Simulation summary

| compound | space group | case | theory | remark | energy of substitution [eV] |
|---|---|---|---|---|---|
| Sr2MgRh4As3 | C222, #21 | Ru_Rh (site 2 of 3), 1 out of 12 | r2SCAN+SOC | doubtful: it includes the strain energy of another functional's geometry | 0.37 |
| ordered Si0.5Sn0.5 | C2, #5 | Bi_Sn (site 3 of 5), 1 out of 15 | r2SCAN+SOC | doubtful: it includes the strain energy of another functional's geometry | 1.00 |
| HfFePd6 | P63/mmc, #194 | Au_Pd (site 2 of 2), 1 out of 24 | MS-B86bl | doubtful: it includes the strain energy of another functional's geometry | 0.15 |
| titanium nitride | - | Ba_Ti, 1 out of 27 | DFT (PBEsol) | - | 8.78 |
| W2S3Se | P1 | Cl substituting for S (site 2 of 3), 1 in 18 | SevenNet-l3i5 (machine-learned potential) | doubtful: it includes the strain energy of another functional's geometry | 0.36 |
| BaZn5 | Cmcm, #63 | La_Ba, 1 out of 4 | hybrid DFT (HSE06) | - | -0.46 |
| Pt3Sn2 | Cmcm | Cd substituting for Sn (7-fold site), 1 in 12 | DFT (PBEsol) | - | 1.21 |
| Pt5Ni3Cu8 | C2/m | Au substituting for Pt (site 1 of 3), 1 in 15 | r2SCAN+SOC | doubtful: it includes the strain energy of another functional's geometry | 0.47 |
| IrRhNi2 | P4mm | Cu substituting for Ni (next to 4 Ir and 8 Ni), 1 in 16 | DFT (LDA) | doubtful: it includes the strain energy of another functional's geometry | 0.18 |
| Hg2Zn5Se7 | Imm2, #44 | Al_Hg, 1 out of 4 | MACE-MPA-0 (machine-learned potential) | - | -0.83 |
| K3H2GeNO3 | P-1 | Si substituting for Ge, 1 in 4 | hybrid DFT (HSE06) | - | -3.35 |
| La3Au3Sb4 | I-43d | Ag substituting for Au, 1 in 12 | r2SCAN+SOC | doubtful: it includes the strain energy of another functional's geometry | 0.64 |
| stannite-type copper zinc germanium selenide | - | Ga_Cu, 1 out of 8 | hybrid DFT (HSE06) | doubtful: it includes the strain energy of another functional's geometry | 1.41 |
| cubic hafnium(IV) nitride | I-43d, #220 | Rh_Hf, 1 out of 12 | optB88-vdW | doubtful: it includes the strain energy of another functional's geometry | 6.76 |
| Mg3Y3Rh2Zn | P31m | Lu substituting for Y, 1 in 9 | DFT (PBEsol) | - | 0.07 |
| Hf3S3Se2Te | P3m1, #156 | P_Te, 1 out of 4 | TM | doubtful: it includes the strain energy of another functional's geometry | 0.86 |
| tungsten digermanide | I4/mmm, #139 | Au_W, 1 out of 9 | optB88-vdW | - | 1.46 |
| scheelite-type barium tungstate | - | Zr_Ba, 1 out of 4 | WC | doubtful: it includes the strain energy of another functional's geometry | 3.41 |
| ordered Hf0.25Ti0.75O2 | Immm, #71 | S_O (site 2 of 3), 1 out of 32 | rev-vdW-DF2 | doubtful: it includes the strain energy of another functional's geometry | 4.51 |
| CaPt2O4 | P42/mmc, #131 | Sb_Pt, 1 out of 8 | hybrid DFT (HSE06) | - | -3.02 |
| Ba2PdAu3Zn4 | P-4m2, #115 | Hg_Au (4-fold site), 1 out of 12 | hybrid DFT (HSE06) | doubtful: it includes the strain energy of another functional's geometry | 0.60 |
| HfSnS2Te2 | P3m1, #156 | Cl_Te (site 4 of 4), 1 out of 12 | rVV10 | - | -1.45 |
| AlB2-type ScB2 | P6/mmm | Sr substituting for Sc, 1 in 8 | r2SCAN+SOC | - | 4.85 |
| ordered Hf0.75Zr2.25O | R32, #155 | F_O (next to 3 Hf and 3 Zr), 1 out of 8 | r2SCAN+D3(BJ) | - | 2.11 |